{"formula": "GeB₂ZrS₃O₃", "sg": "P1", "xc": "r2SCAN", "hole effective mass m_h* harmonically averaged over directions [m₀]": 1.948}
{"formula": "LiLaPtSn", "sg": "F-43m", "xc": "r2SCAN", "hole effective mass m_h* harmonically averaged over directions [m₀]": 0.223}
{"formula": "LiYTe₂", "sg": "R3m", "xc": "LDA", "hole effective mass m_h* harmonically averaged over directions [m₀]": 0.988}
{"formula": "SbTaO4", "sg": "Cmc21", "xc": "MVS", "hole effective mass m_h* harmonically averaged over directions [m₀]": 2.286}